Simulation summary

- F substituting for O at a (11-20)-oriented 180° domain wall in R3c LiNbO3, on the Y wall with the defect in charge state +1 at (0.625, 0.875, 0.25) of the paraelectric parent's rhombohedral cell, one defect every 82 Å² of wall: LDA on r²SCAN+rVV10 geometries (remark: not checked against measurements) barrier for the same area of wall without the defect 0.141 eV
- gaseous SiH2(SMe), name: dihydrido(methanethiolato)silicon: ωB97M-V//ωB97X-D3(BJ) (remark: not checked against measurements) vertical ionization energy 7.73 eV, adiabatic ionization energy 6.86 eV, vertical electron affinity 0.97 eV, adiabatic electron affinity 1.74 eV, anion vertical detachment energy 2.42 eV
- Sb2/Cu(111), minimum-energy surface-parallel geometry: r²SCAN+rVV10 shortest Sb-Sb distance within the cluster 2.94 Å, shortest distance to a surface Cu atom 2.56 Å, net Bader charge on the cluster 0.13 e, net Hirshfeld spin moment on the cluster 0.0 μB, adhesion energy against the free cluster frozen in this shape (positive if bound) 4.85 eV
- the reaction CHNH2* → CNH2* + H* on W(110): harmonic transition-state theory on r²SCAN+rVV10//rev-vdW-DF2 (remark: the same calculation in rev-vdW-DF2 missed its lab check on barriers) log10 of the forward rate constant in s⁻¹ (200 °C) 10.9, log10 of the forward rate constant in s⁻¹ (300 °C) 11.3, log10 of the forward rate constant in s⁻¹ (400 °C) 11.6, log10 of the backward rate constant in s⁻¹ (300 °C, per site at unit coverages) 4.4
- alpha-quartz silicon dioxide, Cu on the Si site (Cu_Si), ground-state structure at each charge state q: DD-r²SCAN (remark: the supercell may bias an open shell's anisotropy; not checked against measurements) lowest principal value of the elastic dipole (positive if it expands the crystal) (charge -2, Fermi level at the valence band top) 0.5 eV, middle principal value of the elastic dipole (positive if it expands the crystal) (charge -2, Fermi level at the valence band top) 0.9 eV, highest principal value of the elastic dipole (positive if it expands the crystal) (charge -2, Fermi level at the valence band top) 7.3 eV
- surface reaction SiHBr3_ads → SiBr3_ads + H_ads on single-crystal Mo(321): harmonic transition-state theory on RPBE//rev-vdW-DF2 (remark: it probably has a faster way to split; only an estimate, as no saddle converged; a reactant or product has no intact minimum) log10 of the backward rate constant in s⁻¹ (300 °C, per site at unit coverages) -0.1
- oxygen vacancy in a TiN(001)/m-HfO2(010)/TiN(001) electrode stack, 2.2 Å from the outermost atomic plane of the electrode at interface 2, coordinated by 4 Hf and 1 Ti, 9.4×10¹³ cm⁻²: hybrid DFT (HSE06) (remark: one site in one model; only its sign was checked against measurements) shift of the electron barrier (positive if the effective work function rises) 0.05 eV
- 2×1-reconstructed clean Ge(001) surface at +1.5% biaxial in-plane strain, reaction SiH4(g) → SiH3* + H* (dissociative adsorption) at the two atoms of one dimer (bare Ge and bare Ge), A = 2.64 nm² per surface cell: rev-vdW-DF2//r²SCAN+rVV10 (remark: r2SCAN+rVV10 missed its lab check on barriers) activation barrier (from the adsorbed state) 0.64 eV, transition-state energy (relative to the separated reactants) 0.35 eV, reverse barrier 1.52 eV, overall barrier (largest rise from any state to a later one) 0.64 eV
- bare TiN(100), reaction Ru(EtCp)(dmpd) → Ru(dmpd)* + EtCp* (Ru(EtCp)(dmpd) = (2,4-dimethylpentadienyl)(ethylcyclopentadienyl)ruthenium) at a full inhibitor layer of butanethiol (bound by BuSH → C4H9S* + ½ H2; 5.6 per nm²), 1.78 nm² cell: optB88-vdW//r²SCAN+rVV10 (remark: not checked against measurements; a structure isn't fully relaxed; a surface atom is drawn up, over an unknown barrier; from a constrained structure, not a true saddle; its electronic state is in doubt; the inhibitors move aside, over an unknown barrier; the reference layer relaxed to a lower form) transition-state energy (relative to the separated reactants) 7.19 eV, activation barrier (from the adsorbed state) 7.81 eV, shift of the transition-state energy by the inhibitor (inhibited less uninhibited surface, each at its best site) 7.00 eV
- gaseous ZrHCl⁺, doublet, cation of: chlorohydridozirconium: ωB97X-D3(BJ) zero-point energy 0.167 eV
- amorphous mixed oxide of indium, gallium and zinc in the atomic proportions 2:1:1, Zn atom (bonded to 4 O; 3.50 Å from the defect) at interstitial H (charge +1; as a hydroxyl; nearest metals In at 2.6 Å, In at 2.8 Å, Ga at 2.8 Å, In at 2.9 Å and Ga at 3.1 Å): DFT (r2SCAN) (remark: not checked against measurements; a learned potential made the glass; without the cell's charged background, about 0.2 eV higher per unit of positive charge; with the core hole its sign may differ) initial-state Zn 1s binding-energy shift (relative to its element's mean in the defect-free film) 0.54 eV, initial-state Zn 1s binding-energy shift (relative to the same atom without the defect) 0.07 eV
- hydroxylated α-Al2O3(0001), with 15.3 bridging OH per nm², Cl atom (in Cl2Hf; bonded to Hf) of the adsorbed product of the step O-H* + O-HfCl3* → (O)2HfCl2* + HCl (earlier: HfCl4 binds at O-H and loses Cl as HCl), coverage 0.73 per nm²: HSE06 ΔSCF on r²SCAN+rVV10 geometries (remark: its lab check passed, but had no case like this; the product may have lower forms) core-level Cl 2p3/2 binding energy (from the vacuum level of the adsorbate-free surface, calibrated to one measured line) 202.36 eV
- β-Si3N4(0001) with OH and NH coverages of 6.0 and 6.0 nm⁻², band of the Si-O stretch of OH bonded to Si (mixed with the antisymmetric Si-N stretch of NH bonded to two Si; motion of the slab's own bonds; 15 modes per cell), in-plane cell area of 1.5 nm²: rev-vdW-DF2 mean length of the stretching bonds 1.645 Å
- Ru [P63/mmc], free-standing 0.43 nm thick (0001) film, 2 atomic layers, 300 K, current along [11-20]: PBEsol on rescaled r²SCAN geometries (remark: not checked against measurements) ballistic conductance per width 8.81 G₀/nm, ballistic conductance per cross-sectional area 1.61 ×10¹⁵ S/m², ratio to the bulk's ballistic conductance per area 1.09, ratio to the bulk's conductivity (at the same constant relaxation time) 0.805
- amorphous form of InGaZnO4, H atom (of a hydroxyl; nearest O at 0.989 and 1.70 Å; its O has Zn at 1.92 Å (which has 3 O), Zn at 2.15 Å (5 O), In at 2.18 Å (7 O)) at interstitial H (charge -1; as a hydroxyl; nearest metals Zn at 2.5 Å, Zn at 2.6 Å, In at 2.6 Å, In at 2.8 Å and Ga at 2.9 Å): LAK on r²SCAN geometries (remark: such values missed their lab check, which had only other elements; a learned potential made the glass; metals trap two of the electrons, and in HSE06 such forms are almost never as stable as charge +1; includes a lasting rearrangement of the glass) quadrupole coupling C_Q of ²H 0.214 MHz, field-gradient asymmetry η 0.06
- anatase TiO2 with 4 Zr for Ti in 8 formula units, one quasi-random cell, stress-free, space group P21, the ideal anatase cell's axes a ≤ b: r²SCAN+rVV10 (remark: this method missed its lab check; functionals disagree on how polar it is; the cell is polar, so this may be a frozen ferroelectric's response) soft-mode frequency along a 41 cm-1, soft-mode frequency along b 41 cm-1, soft-mode frequency along c 41 cm-1, soft-mode share of the ionic permittivity along a 0.12, soft-mode share of the ionic permittivity along b 0.12, soft-mode share of the ionic permittivity along c 0.11
- monoclinic hafnium dioxide [P2_1/c, monoclinic], Mn on the Hf site (Mn_Hf), charge +1, spin 2, about C1 symmetry, nucleus: O with 1 Mn at 1.86 Å and 2 Hf at 2.08 Å, 1.86 Å from the atom with the most spin: DD-PBE0 on HSE06 geometries (remark: the ground state is unsure) isotropic ¹⁷O hyperfine coupling a 0.61 MHz, axial ¹⁷O hyperfine coupling b (A∥ = a + 2b) 3.87 MHz, quadrupole coupling eQVzz/h of ¹⁷O -4.86 MHz, net spin on the atom (in its Voronoi cell) -0.027 electrons
- heavily tantalum-doped β-Ga2O3 (C2/m) with dopants occupying 4.17% of the gallium sites (1.6×10²¹ atoms/cm³), dopants: neutral and periodic, site neighbors: 6 O, lattice: undoped r2SCAN, SOC: off: HSE06 on r²SCAN geometries (remark: not checked against measurements) Fermi level above the conduction band edge 1.370 eV
- O-deficient t-ZrO2 (P42/nmc) with 1.56% of O sites vacant and uncompensated, Zr32O63 supercell in its lowest-energy orientation, clamped to the +2% biaxially strained (111) plane of the polar phase: DFT (LDA) (remark: not checked against measurements) shortest edge of the pseudocubic cell 5.066 Å, middle edge of the pseudocubic cell 5.066 Å, longest edge of the pseudocubic cell 5.163 Å
- monoclinic Ga2O3, Tc on Ga's site, on the Ga site with 4 O neighbours at a mean 1.84 Å, net spin 1 μB at charge +3 and 2 μB at charge +2, in a metastable form at charge +2: DFT (r2SCAN) (remark: such values missed their lab check) relaxation energy (charge +3, from the geometry of charge +2) 0.89 eV, Huang Rhys factor (charge +3, from the geometry of charge +2) 20, effective phonon energy (charge +3, along the +3/+2 configuration coordinate) 36 meV, relaxation energy (charge +2, from the geometry of charge +3) 1.00 eV, Huang Rhys factor (charge +2, from the geometry of charge +3) 22, effective phonon energy (charge +2, along the +3/+2 configuration coordinate) 38 meV
- clean NiAl(110), surface Al atom (bonded to 6 Ni and 4 Al, and to O of the adsorbate; 0.1 Å above the adsorbate-free surface's top heavy atom; one of 4 alike) beside reacted O2 (split into 2 × O (on Al and Ni)), coverage = 1.08/nm2: r²SCAN on r²SCAN+rVV10 geometries (remark: other products may be lower) Bader charge of Al (ground state) 1.84 e, Bader charge of Al (with the core hole, counting its charge) 0.68 e
- gas-phase ligand exchange Ru(dmpd)2 + Al(CH3)3 → Ru(dmpd)(CH3) + Al(dmpd)(CH3)2, dmpd: 2,4-dimethylpentadienyl: ωB97X-D3(BJ) transition-state entropy at 298 K and 1 bar (relative to the separated reactants, singlet path, step 1 of 2) -191.3 J/(mol K), zero-point contribution to the transition-state enthalpy (relative to the separated reactants, singlet path, step 1 of 2) 5.4 kJ/mol
- ZnO(s) [P63mc], etch reaction ZnO(s) + 2 Hhfac(g) → Zn(hfac)2(g) + H2O(g): ωB97M-V//r²SCAN+rVV10 (remark: only r2SCAN+rVV10 has a lab check's verdict; a structure isn't fully relaxed) overall reaction energy per atom removed 0.06 eV
- Ge–Ge oxidation by H2O2(aq) in the Ge(OH)3-GeH3 cluster model of Ge, multistep oxidation in 1 M etchant with 3 extra explicit solvent waters: r²SCAN-D4/SMD//B3LYP-D4 (remark: this method missed its lab check) Gibbs energy of the reactant complex relative to the separated reactants (25 °C) 14.8 kJ/mol, Gibbs energy of the intermediate relative to the separated reactants (adduct, 25 °C) 63.9 kJ/mol, Gibbs energy of the second transition state relative to the separated reactants (Ge-O forms, Ge-Ge breaks and O-O breaks, 25 °C) 74.8 kJ/mol, Gibbs energy of the product complex relative to the separated reactants (25 °C) -347.8 kJ/mol